Within RPBE-D3//r²SCAN+rVV10, acetone adsorbed on amorphous SiO2 with 4.1 OH per nm² (coverage 0.69 per nm², reacted: its O on 1 Si, 1 of its C on 1 O, inserted into a surface bond, and in the surface 1 Si-O bond opened) (remark: the same calculation in r2SCAN+rVV10 missed its lab check; one small patch, and a learned potential made the glass; the surface is metastable, as it has a lower form; other products may be lower) is found to have an E_ads for reactive adsorption from the gas phase (negative if exothermic) of -0.91 eV. butanal adsorbed on Si0.5Ge0.5(100)-(2×1), with one H on each dimer atom (coverage 0.82 per nm², reacted: C4H9O (with H from the surface, on Si)) was studied in rev-vdW-DF2//r²SCAN+rVV10 (remark: not checked against measurements; one random arrangement of the alloy; other products may be lower), where its E_ads for reactive adsorption from the gas phase (negative if exothermic) equals -1.83 eV. XeF2 adsorbed on H-terminated Ge(100)-(2×1) with one H per dimer atom (coverage 0.78 per nm², reacted: split into Xe (unbound) and 2 × F (on Ge), 2 Xe-F bonds opened) was studied in RPBE-D3//r²SCAN+rVV10 (remark: not checked against measurements; other products may be lower), where its E_ads for reactive adsorption from the gas phase (negative if exothermic) equals -4.80 eV. Within vdW-DF2, B2H6 adsorbed on the clean Rh(111) surface (coverage 1.01 per nm², reacted: split into B2H5 (on Rh) and H (on Rh), 2 B-H bonds opened) (remark: the same calculation in r2SCAN+rVV10 missed its lab check) is found to have an E_ads for reactive adsorption from the gas phase (negative if exothermic) of -1.14 eV. SiMe3(NHSiMe3) adsorbed on bare AlN(10-10) (coverage 0.59 per nm², reacted: split into Si2C5H16N (on Al and N) and CH3 (on Al), 1 Si-C bond opened) was studied in ωB97M-V//r²SCAN+rVV10 (remark: not checked against measurements; other products may be lower), where its E_ads for reactive adsorption from the gas phase (negative if exothermic) equals -3.89 eV. acetylacetone (enol) adsorbed on hydroxylated wurtzite ZnO(10-10), with 3.0 terminal OH, 3.0 bridging OH and 3.0 H2O per nm² (coverage 0.75 per nm², reacted: split into C5H7O2 (on Zn) and H (on O), 1 O-H bond opened) was studied in RPBE-D3//r²SCAN+rVV10 (remark: not checked against measurements; other products may be lower), where its E_ads for reactive adsorption from the gas phase (negative if exothermic) equals -0.45 eV. HCl adsorbate on bixbyite In2O3(111) bearing 3.4 bridging F per nm² from fluorination (coverage 0.56 per nm², reacted: split into Cl (on In) and H (on O), 1 Cl-H bond opened) was studied in RPBE-D3//r²SCAN+rVV10 (remark: not checked against measurements; other products may be lower), where its E_ads for reactive adsorption from the gas phase (negative if exothermic) equals -1.36 eV. Within r²SCAN+rVV10, HCl adsorbed on the clean Ni(100) surface (coverage 1.04 per nm², reacted: split into Cl (on Ni) and H (on Ni), 1 Cl-H bond opened) (remark: this method missed its lab check; other products may be lower) is found to have an E_ads for reactive adsorption from the gas phase (negative if exothermic) of -2.63 eV. Within r²SCAN+rVV10, GaMe3 adsorbed on fluorinated rutile TiO2(110), with 5.2 terminal F and 5.2 bridging F per nm² (coverage 0.87 per nm², reacted: split into GaCH3 (on F and O) and C2H6 (unbound), 2 Ga-C bonds opened and 1 C-C bond formed) (remark: not checked against measurements; depends on the slab's thickness; the surface is metastable, as it has a lower form; other products may be lower) is found to have an E_ads for reactive adsorption from the gas phase (negative if exothermic) of -3.07 eV. Within vdW-DF2, Si(nPr)Cl3 adsorbed on bare β-Mo2N(001) (coverage 0.69 per nm², reacted: split into SiC3H7Cl2 (on Mo) and Cl (on Mo), 1 Si-Cl bond opened) (remark: the same calculation in r2SCAN+rVV10 missed its lab check; the surface is metastable, as it has a lower form; other products may be lower) is found to have an E_ads for reactive adsorption from the gas phase (negative if exothermic) of -2.90 eV. SiMe3F adsorbed on bare Si(100), with buckled dimers (p(2×2)) (coverage 0.85 per nm², reacted: split into SiC3H9 (on Si) and F (on Si), 1 Si-F bond opened) was studied in ωB97M-V//r²SCAN+rVV10 (remark: the same calculation in r2SCAN+rVV10 missed its lab check; other products may be lower), where its E_ads for reactive adsorption from the gas phase (negative if exothermic) equals -2.19 eV. Within r²SCAN+rVV10, OH/diamond(100)-(2×1) with one H on every dimer atom (coverage 0.99 per nm², reacted: OH2 (with H from the surface, unbound)) (remark: not checked against measurements) is found to have an E_ads for reactive adsorption from the gas phase (negative if exothermic) of -1.04 eV. Within rev-vdW-DF2//r²SCAN+rVV10, H2O2 adsorbed on H-terminated 4H-SiC(0001), with one H on each top Si atom (coverage 1.02 per nm², reacted: split into OH (with H from the surface, on Si) and OH2 (unbound), 1 O-O and 1 O-H bonds opened and 1 O-H bond formed) (remark: not checked against measurements; other products may be lower) is found to have an E_ads for reactive adsorption from the gas phase (negative if exothermic) of -4.67 eV. Within rev-vdW-DF2, MeOH adsorbed on bare Ti(0001) (coverage 0.84 per nm², reacted: split into CH3O (on Ti) and H (on Ti), 1 O-H bond opened) (remark: the same calculation in r2SCAN+rVV10 missed its lab check; the program warned about an electronic state; other products may be lower) is found to have an E_ads for reactive adsorption from the gas phase (negative if exothermic) of -3.90 eV. SiMe2Cl2 adsorbed on bare TiN(100) (coverage 0.86 per nm², reacted: split into SiC2H6Cl (on Ti) and Cl (on Ti), 1 Si-Cl bond opened) was studied in vdW-DF2 (remark: the same calculation in r2SCAN+rVV10 missed its lab check; other products may be lower), where its E_ads for reactive adsorption from the gas phase (negative if exothermic) equals -1.59 eV. Within vdW-DF2, Br2 on a distorted clean cubic TaN(100) surface (coverage 0.65 per nm², reacted: split into 2 × Br (on Ta), 1 Br-Br bond opened) (remark: the same calculation in r2SCAN+rVV10 missed its lab check; the clean slab has a lower form in this method; the thin slab distorts; the surface is metastable, as it has a lower form) is found to have an E_ads for reactive adsorption from the gas phase (negative if exothermic) of -4.85 eV. Within RPBE-D3//r²SCAN+rVV10, WF6 adsorbed at the bare (0001) face of β-Si3N4 (coverage 0.67 per nm², reacted: split into WF4 (on N and Si) and 2 × F (on Si), 2 W-F bonds opened) (remark: not checked against measurements; the surface is metastable, as it has a lower form) is found to have an E_ads for reactive adsorption from the gas phase (negative if exothermic) of -5.63 eV. Within rev-vdW-DF2//r²SCAN+rVV10, HCl/In0.5Ga0.5As(110), clean surface (coverage 0.69 per nm², reacted: split into Cl (on In) and H (on As), 1 Cl-H bond opened) (remark: the same calculation in r2SCAN+rVV10 missed its lab check; the alloy is an ordered stand-in; other products may be lower) is found to have an E_ads for reactive adsorption from the gas phase (negative if exothermic) of -0.98 eV. Within r²SCAN+rVV10, Ta(NtBu)(NEt2)3 adsorbed on hydroxylated monoclinic HfO2(-111), with 2.3 terminal OH and 2.3 bridging OH per nm² (coverage 0.57 per nm², reacted: TaC16H40N4 (with H from the surface, on O)) (remark: not checked against measurements; other products may be lower) is found to have an E_ads for reactive adsorption from the gas phase (negative if exothermic) of -1.85 eV. Within rev-vdW-DF2, SOCl2 adsorbed on the clean Cu(111) surface (coverage 1.14 per nm², reacted: split into SO (on Cu) and 2 × Cl (on Cu), 2 S-Cl bonds opened) (remark: the same calculation in r2SCAN+rVV10 missed its lab check) is found to have an E_ads for reactive adsorption from the gas phase (negative if exothermic) of -3.62 eV. tricarbonyl(2,3-dimethylbutadiene)ruthenium adsorbed on bare RuAl(110) (coverage 1.00 per nm², reacted: split into RuC8H10O2 (on Al and Ru) and CO (on Ru), 1 Ru-C bond opened) was studied in r²SCAN+rVV10 (remark: this method missed its lab check; other products may be lower), where its E_ads for reactive adsorption from the gas phase (negative if exothermic) equals -4.64 eV. CF3COOH adsorbed on a-Si2N2O (1.7 NH2 nm⁻², 3.4 OH nm⁻², 3.4 NH nm⁻²) (coverage 0.85 per nm², reacted: 1 of its O on 1 Si, 1 of its C on 1 N, inserted into a surface bond, and in the surface 1 Si-N bond opened) was studied in HSE06-D3//r²SCAN+rVV10 (remark: not checked against measurements; one small patch, and a learned potential made the glass; the surface is metastable, as it has a lower form; other products may be lower), where its E_ads for reactive adsorption from the gas phase (negative if exothermic) equals -1.23 eV. Within HSE06-D3//r²SCAN+rVV10, acetylacetone (enol) adsorbed on bare α-Al2O3(0001) (coverage 0.73 per nm², reacted: split into C5H7O2 (on Al) and H (on O), 1 O-H bond opened) (remark: other products may be lower) is found to have an E_ads for reactive adsorption from the gas phase (negative if exothermic) of -3.12 eV. GeCl4 adsorbed on bare Mo(110) (coverage 0.89 per nm², reacted: split into Ge (on Mo) and 4 × Cl (on Mo), 4 Ge-Cl bonds opened) was studied in rev-vdW-DF2 (remark: the same calculation in r2SCAN+rVV10 missed its lab check), where its E_ads for reactive adsorption from the gas phase (negative if exothermic) equals -8.32 eV.